Compound & Theory & Result \\
\hline
Bi$_{12}$SiO$_{20}$(110)/SiO$_{2}$(100) [I-42d] junction & r2SCAN+rVV10 & shortest interatomic distance across the interface 1.62 Å \\
SbI$_{3}$/Bi$_{2}$Te$_{3}$ vdW heterojunction & HSE06 with r2SCAN's spin-orbit shift & theoretical E$_{g}$(SbI$_{3}$) 2.42 eV \\